CaLa2Cu2O6 (space group I4/mmm) by DFT (r2SCAN) → electric field gradient V_zz at Ca -1.26 ×10²¹ V/m², EFG asymmetry parameter η at the Ca site 0.00, magnitude of C_Q(Ca) 1.24 MHz, highest NQR transition frequency for Ca 0.267 MHz, electric field gradient V_zz at La -17.9 ×10²¹ V/m², EFG asymmetry parameter η at the La site 0.00